Computed values

Within PET-MAD-S 1.6 (machine-learned potential), tungsten boride (W₃B₂) [P4/mbm, No. 127] is found to have a bulk elastic modulus of 278 GPa.
Within DFT-PBEsol, CsSrSbBr₆ [P312, No. 149] is found to have a bulk elastic modulus of 10 GPa.
K2SrZn2S4 [C2/m] was studied in PET-OMat-S (machine-learned potential), where its bulk elastic modulus equals 23 GPa.
RbNaMgCdBi2 [Pmm2] was studied in DFT-r2SCAN, where its bulk elastic modulus equals 18 GPa.
In the lab, VN (B1, Fm-3m) shows a bulk modulus of 268 GPa (film on MgO substrate). Within SevenNet-l3i5 (machine-learned potential), rock-salt VN [Fm-3m] is found to have a bulk elastic modulus of 326 GPa.
SrLaIr2Ge4 [Amm2] was studied in DFT-PBEsol, where its bulk elastic modulus equals 103 GPa.
lanthanum iridium cobalt phosphide (LaIrCoP₂) [I4̄m2, No. 119] was studied in DFT-HSE06, where its bulk elastic modulus equals 140 GPa.
Within SevenNet-l3i5 (machine-learned potential), K2HfH4F2 [Amm2] is found to have a bulk elastic modulus of 34 GPa.